Calculated properties

Crystal	System	Theory	Remark	Result
α-cristobalite SiO2(101) with 4.9 single silanols per nm²	reaction O-ZnMe* + NH3 → O-Zn(NH2)* + CH4 (co-reactant's ligand exchange; following O-H* + ZnMe2 → O-ZnMe* + CH4; the grafted Zn is bonded to one O of the surface), 1.63 nm² cell	transition-state theory on HSE06-D3(BJ)//r2SCAN+rVV10	r2SCAN+rVV10 missed its lab check on barriers	log10 of the rate of crossing the barrier in s⁻¹ (from the gas at 1 Torr, per free site, 200 °C) 0.4; log10 of the rate of crossing the barrier in s⁻¹ (from the gas at 1 Torr, per free site, 300 °C) 0.6; log10 of the rate of crossing the barrier in s⁻¹ (from the gas at 1 Torr, per free site, 400 °C) 0.8; log10 of the rate constant of crossing the barrier in s⁻¹ (from the adsorbed state, 100 °C) -0.8; log10 of the rate constant of crossing the barrier in s⁻¹ (from the adsorbed state, 200 °C) 1.9; log10 of the rate constant of crossing the barrier in s⁻¹ (from the adsorbed state, 300 °C) 3.6
Ge(111), with one H on each top Ge atom	etch step (*Ge)GeHF2 + H2O(g) → *GeH + GeHF2(OH)(g) (H2O breaking the last Ge-Ge back bond), 1.25 nm² cell	transition-state theory on RPBE//r2SCAN+rVV10	r2SCAN+rVV10 missed its lab check on barriers	log10 of the rate of crossing the barrier in s⁻¹ (from the gas at 1 Torr, per free site, 25 °C) -26.5; log10 of the rate of crossing the barrier in s⁻¹ (from the gas at 1 Torr, per free site, 250 °C) -13.9; log10 of the rate of crossing the barrier in s⁻¹ (from the gas at 1 Torr, per free site, 600 °C) -7.0